{"formula": "GeO6Zn4", "sg": "No. 122", "case": "temperature: 300, bands: hse06, carriers: electrons, doping: 19", "xc": "AMSET (r²SCAN's bands fitted to HSE06's, without spin-orbit coupling)", "mobility of electrons at 300 K by AMSET [cm²/(V s)]": 124, "mobility of electrons at 300 K by AMSET along the second-best axis [cm²/(V s)]": 125, "share of polar phonons in the pure crystal's scattering of electrons at 300 K [%]": 81, "rate at which polar phonons scatter electrons in the pure crystal at 300 K [per ps]": 36.9, "mobility with 10¹⁹ electrons per cm³ at 300 K by AMSET [cm²/(V s)]": 103, "conductivity with 10¹⁹ electrons per cm³ at 300 K by AMSET [S/cm]": 165}
{"formula": "SrSb2Te8Se2", "sg": "C2221", "xc": "r2SCAN", "volume [Å³ per atom]": 36}
{"formula": "BeLaSi(10-11) surface", "sg": "No. 194", "xc": "r2SCAN", "surface energy [J/m²]": 1.3}
{"formula": "ordered Ga0.5Al0.5Te", "sg": "No. 160", "xc": "r²SCAN+rVV10", "volume [Å³ per atom]": 31}
{"formula": "BeO3Pt(11-23) surface", "sg": "No. 167", "xc": "r2SCAN", "work function [eV]": 6.5}
{"formula": "C4MoSc2V", "sg": "No. 194", "xc": "r2SCAN", "net magnetic moment [μB per atom]": 0.0}
{"formula": "C4OScTi4", "sg": "No. 129", "xc": "r2SCAN", "resistivity at 300 K of a square wire 8 nm wide in r2SCAN, with any correction for spin-orbit coupling [μΩ cm]": 41.0, "Drude lifetime of the electrons at 300 K in r2SCAN, with any correction for spin-orbit coupling [fs]": 13.3, "phonon-limited resistivity at 77 K by Ziman's formula in r2SCAN, with any correction for spin-orbit coupling [μΩ cm]": 1.62, "plasma energy in r2SCAN, with any correction for spin-orbit coupling [eV]": 3.25, "rise of the phonon-limited resistivity with temperature at 300 K [% per K]": 0.504, "ratio of the highest to the lowest resistivity by direction in r2SCAN, with any correction for spin-orbit coupling": 12.46}
{"formula": "NNa2", "sg": "No. 139", "xc": "rev-vdW-DF2", "volume [Å³ per atom]": 23}
{"formula": "Na3W2O7", "sg": "Cmc21", "case": "wavelength: 633, thickness: 10", "xc": "PBEsol", "least plasma energy over polarisations [eV]": 0.77, "ratio of the second-greatest to the greatest of the three principal plasma energies": 0.99, "width of the clear window above the lowest plasmon [eV]": 1.75, "reflectance at 633 nm [%]": 6, "plasmonic quality −ε1/ε2 at 633 nm": 0.00, "lightness L*": 37}
{"formula": "F3FrPb(21-31) surface", "sg": "No. 160", "xc": "r²SCAN+rVV10", "surface energy [J/m²]": 0.3}
{"formula": "CoMg15O16", "sg": "No. 123", "xc": "r²SCAN+U", "remark": "without scattering by spins", "lattice thermal conductivity along a at 300 K by the Boltzmann equation in r2SCAN+U [W/(m K)]": 34.64, "lattice thermal conductivity along b at 300 K by the Boltzmann equation in r2SCAN+U [W/(m K)]": 34.64, "lattice thermal conductivity along c at 300 K by the Boltzmann equation in r2SCAN+U [W/(m K)]": 37.74, "lattice thermal conductivity in its best direction at 300 K by the Boltzmann equation in r2SCAN+U [W/(m K)]": 37.74, "mean lattice thermal conductivity with one isotope of each element at 300 K by the Boltzmann equation in r2SCAN+U [W/(m K)]": 37.52}
{"formula": "MgTi3N4", "sg": "Pm-3m", "xc": "PBEsol", "volume [Å³ per atom]": 9}
{"formula": "Ag2BeSiTe4", "sg": "No. 82", "xc": "HSE06", "computed band gap [eV]": 1.8}
{"formula": "LaO3Sr2", "sg": "No. 164", "xc": "r²SCAN, for the best-conducting or the mean polarisation", "photon energy at which transitions between bands give an ε2 of 1 for the best-conducting or the mean polarisation [eV]": 0.86, "energy of the lowest plasmon for the best-conducting or the mean polarisation [eV]": 2.06}
{"formula": "As4Si3", "sg": "No. 121", "case": "temperature: 300", "xc": "r²SCAN+rVV10", "lattice thermal conductivity in its best direction at 300 K by the Boltzmann equation in r2SCAN [W/(m K)]": 21.08, "mean lattice thermal conductivity with one isotope of each element at 300 K by the Boltzmann equation in r2SCAN [W/(m K)]": 20.79, "share of the heat-carrying phonons' scattering that is by four-phonon collisions at 300 K by the Boltzmann equation in r2SCAN [%]": 7.1, "free path beyond which half of the heat is carried at 300 K by the Boltzmann equation in r2SCAN [nm]": 85.6, "lattice thermal conductivity along a at 300 K by the Boltzmann equation in r2SCAN [W/(m K)]": 21.08, "lattice thermal conductivity along b at 300 K by the Boltzmann equation in r2SCAN [W/(m K)]": 21.08}
{"formula": "AlCuHg2S4", "sg": "No. 82", "xc": "r2SCAN", "formation energy [eV per atom]": -0.6}